DFT results

Within PBEsol (partly with r2SCAN force constants) + T-matrix and Boltzmann transport, Cd on Si's site in 4H-SiC (space group P63mc) (4H polytype, hexagonal (h) Si site, charge -2, no free-carrier scattering, 1e20 defects/cm³, 300 K, relaxation-time approximation) (remark: the same calculation in r2SCAN missed its lab check on dopants that give free carriers; the defect's scattering is probably a little low; from a small supercell, whose images affect the defect strongly) is found to have a 50% accumulation frequency of the lattice thermal conductivity of 2.6 THz and a MFP below which phonons contribute 50% of the lattice thermal conductivity of 570 nm.